1. Ge1 Hf1 O6 Sn1 Zn1 (R3, #146): r2SCAN0 (remark: doubtful: it includes the strain energy of another functional's geometry) mixing energy relative to ZnGeSn2O6 and ZnGeHf2O6 in the R3 structure 1.296 meV atom⁻¹
2. Ag-In-Bi compound AgInBi (Imm2, #44), (010) face, 10.6 Å thick film: PBEsol surface formation energy 0.5 J/m²